First-principles data

Calculations on a surface Ru atom (bonded to 9 Ru, and to O of the adsorbate; 1.2 Å below the adsorbate-free surface's top heavy atom) beside intact adsorbed MeSO3H on Ru(0001) surface with a 1/4 ML p(2×2) oxygen adlayer in hcp hollow sites (coverage = 0.99/nm2) with r²SCAN on r²SCAN+rVV10 geometries (remark: at best metastable, as a reacted form is lower) yield an initial-state Bader charge of Ru (no core hole) of 0.17 e and a Bader charge on core-ionised Ru, counting the hole's positive charge of -0.12 e.